PBEsol ΔSCF on r2SCAN+rVV10 geometries predicts that an N atom (bonded to 2 C and Si, and to Ti of the surface) of intact adsorbed SiMe3(NMe2) on bare anatase TiO2(101) (coverage 0.86 per nm²) (remark: not checked against measurements) has a XPS chemical shift of N 1s with respect to N bonded to 2 C and one Si in gaseous (dimethylamino)trimethylsilane of 0.49 eV. PBEsol ΔSCF on r2SCAN+rVV10 geometries predicts that an N atom (in C8H20HfN2; bonded to 2 C and Hf, and to Hf of the surface) of the adsorbed product of the step O-H* + O-Hf(NEt2)3* → (O)2Hf(NEt2)2* + HNEt2 (earlier: Hf(NEt2)4 binds at O-H and loses NEt2 as HNEt2) on hydroxylated monoclinic HfO2(-111), with 2.3 terminal OH and 2.3 bridging OH per nm² (coverage 0.76 per nm²) (remark: not checked against measurements; the product may have lower forms) has a ΔE_B(N 1s) vs. N bonded to 2 C and Hf in gas-phase Hf[N(C2H5)2]4 of 0.12 eV. HSE06 ΔSCF on r2SCAN+rVV10 geometries predicts that an N atom (in C12H33N4Ti; bonded to 2 C and Ti; N-C 1.45 to 1.46 Å, N-Ti 1.98 Å) of reacted Ti(NEtMe)4 (turned into C12H33N4Ti (with H from the slab, on O)) on α-cristobalite SiO2(101) with 4.9 single silanols per nm² (coverage 0.61 per nm²) (remark: not checked against measurements; other products may be lower) has a core-level N 1s binding-energy shift (relative to N bonded to 2 C and Ti in gaseous Ti(NEtMe)4) of 0.00 eV. r2SCAN ΔSCF predicts that a nearest-neighbor Zr_Al–B_Al pair in wurtzite aluminium nitride (charge +1, atom: N with 1 B at 1.68 Å, 2 Al at 1.94 to 1.95 Å and 1 Zr at 2.07 Å, 1.7 Å from the defect) (remark: such values missed their lab check) has an E_B(N 1s) − E_B(N 1s, perfect crystal) of 0.64 eV, an initial-state contribution to the N 1s core-level shift relative to the perfect crystal of 0.97 eV and a final-state term of the N 1s CLS (referenced to the defect-free bulk) of -0.33 eV. PBEsol ΔSCF on r2SCAN+rVV10 geometries predicts that an N atom (in NH2; bonded to 2 H, and to 2 Al of the surface; one of 2 alike) of the adsorbed product of the step N2H4 → NH2* + NH2* (N2H4 dissociates at its N-N bond) on Al(111) (clean surface) (adsorbed at a surface density of 0.91 × 10¹⁴ per cm²) (remark: not checked against measurements; the product may have lower forms) has an E_B(N 1s) + Φ(adsorbate-free surface) − E_B(N 1s, N bonded to 2 H and N in N2H4 gas) of -3.01 eV. PBEsol ΔSCF on r2SCAN+rVV10 geometries predicts that an N atom (in NH2; bonded to 2 H, and to Al of the surface) of the adsorbed product of the step NH3 → NH2* + H* (NH3 dissociates at a bond to H) on bare α-Al2O3 (0001) substrate (adsorbed at a surface density of 0.73 × 10¹⁴ per cm²) (remark: not checked against measurements; the product may have lower forms) has a ΔBE(N 1s) vs. gas-phase NH3 (reference N bonded to 3 H) of -3.08 eV. HSE06 ΔSCF on r2SCAN geometries predicts that a nearest-neighbor Zn_Ga–In_Ga pair in wurtzite gallium mononitride (charge -1, atom: N with 2 Ga at 1.89 Å, 1 Zn at 2.00 Å and 1 In at 2.08 Å, 2.0 Å from the defect) (remark: such values missed their lab check) has an E_B(N 1s) − E_B(N 1s, perfect crystal) of -1.05 eV. r2SCAN ΔSCF on HSE06 geometries predicts that an N atom (bonded to 4 Ga at 1.88 to 2.10 Å; 2.5 Å from the defect's centre; 3.6 Å into the GaN from the interface at the Ga face (0001) of GaN) at a Ga vacancy (charge -3; 6.1 Å into the GaN from the interface at the Ga face (0001) of GaN) in a stack of Al2O3/GaN(0001) (remark: atoms' shifts narrowly missed their lab check; one small model of the interface; the glass has partly ordered; not converged with the cell's size) has a ΔE_B(N 1s) with respect to the mean E_B inside the GaN without the defect of -1.62 eV. PBEsol ΔSCF on r2SCAN+rVV10 geometries gives an N atom (bonded to 2 C and As, and to Cu of the surface) of intact adsorbed As(NMe2)3 on Cu(111) (clean surface) (adsorbed at a surface density of 1.14 × 10¹⁴ per cm²) (remark: not checked against measurements) a core-level N 1s binding-energy shift (relative to N bonded to 2 C and As in gaseous As(NMe2)3, after adding the adsorbate-free surface's work function) of 0.20 eV. HSE06 ΔSCF on r2SCAN+rVV10 geometries predicts that an N atom (bonded to 2 C and Hf, and to Ga of the surface; N-C 1.49 to 1.50 Å, N-Hf 2.20 Å, N-surface Ga 2.02 Å) of intact adsorbed HfCp(NMe2)3 on adsorbate-free β-Ga2O3(010) (adsorbed at a surface density of 0.73 × 10¹⁴ per cm²) (remark: not checked against measurements; the surface is metastable, as it has a lower form; partly dissociated, with a bond stretched by over 18%; a bond of the surface opens) has a nitrogen 1s core-electron binding-energy shift relative to N bonded to 2 C and Hf in gaseous HfCp(NMe2)3, averaged over 3 such atoms of 2.01 eV. r2SCAN ΔSCF on HSE06 geometries predicts that an N atom (bonded to 3 Si at 1.68 to 1.77 Å; bonded to the added Si; 6.5 Å into the amorphous Si3N4 from the other interface) at interstitial Si (charge 0; 6.6 Å into the amorphous Si3N4 from the interface) in a stack of Si3N4 with an overlayer of SiO2 (remark: atoms' shifts narrowly missed their lab check; one small model of the interface; includes a wider rearrangement of the stack; a bond of the stack has broken; not converged with the cell's size) has a N 1s core-electron binding energy shift (ΔCEBE), zeroed at the interior average of the amorphous Si3N4 film without the defect of -0.61 eV. HSE06 ΔSCF on r2SCAN+rVV10 geometries gives an N atom (in C8H20N2OTa; bonded to 2 C and Ta) of the adsorbed product of the step O-Ta(NtBu)(NEt2)2* + H2O → O-Ta(NtBu)(NEt2)(OH)* + HNEt2 (earlier: Ta(NtBu)(NEt2)3 binds at O-H and loses NEt2 as HNEt2) on amorphous Ta2O5 with 4.7 OH per nm² (coverage 0.79 per nm²) (remark: not checked against measurements; one small patch, and a learned potential made the glass; the surface is metastable, as it has a lower form; the product may have lower forms) a N 1s chemical shift referenced to N bonded to 2 C and Ta in gaseous tert-butylimidotris(diethylamido)tantalum of 0.14 eV.